First-principles data

With PBEsol, we obtain for Co3Cu2 (space group C2/m) (+1.6% biaxial strain in the (100) plane, other dimensions held) a mean nearest-neighbour distance of 2.457 Å, a smallest first-neighbour distance of cobalt of 2.421 Å and a longest Co–neighbour distance in the first coordination sphere of 2.630 Å.